At the r2SCAN+rVV10 level, rock salt GaN with Ca on 33.3% of the cation sites and Nb on 16.7% of the cation sites (stress-free, one quasi-random Ga24Ca16Nb8N48 cell) shows a Q_Bader(Ga), mean of 1.60 e, a Q_Bader(Nb), mean of 2.39 e, a Q_Bader(Ca), mean of 1.45 e and a Q_Bader(N), mean of -1.68 e.

According to r2SCAN+rVV10, GaN with dual cation substitution by Zn (25%) and Mo (8.33%) in the layered-hexagonal (h-BN-type) phase, layers held planar (cell and ions relaxed to zero stress, single Ga32Zn12Mo4N48 SQS cell) has a Q_Bader(Ga), mean of 1.69 e, a Q_Bader(Mo), mean of 2.21 e, a Q_Bader(Zn), mean of 1.15 e and a Q_Bader(N), mean of -1.60 e.

At the r2SCAN+rVV10 level, gallium-doped tetragonal Hf0.25Zr0.75O2 (space group P42/nmc) with Ga on 12.5% of its cation sites and compensating vacancies on 3.12% of its O sites (cell and ions relaxed to zero stress, single Zr21Hf7Ga4O62 SQS cell) (remark: the tetragonal cell is distorted, and is tetragonal only on average) shows a Q_Bader(Ga), mean of 1.98 e, a Q_Bader(Zr), mean of 2.69 e, a Q_Bader(Hf), mean of 2.73 e and a Q_Bader(O), mean of -1.35 e.

At the r2SCAN+rVV10 level, rock salt-type GaN:Mg,Ge (12.5% Mg, 12.5% Ge, relative to all cations) (cell and ions relaxed to zero stress, single Ga36Mg6Ge6N48 SQS cell) shows a Q_Bader(Ga), mean of 1.75 e, a Q_Bader(Ge), mean of 2.12 e, a Q_Bader(Mg), mean of 1.72 e and a Q_Bader(N), mean of -1.79 e.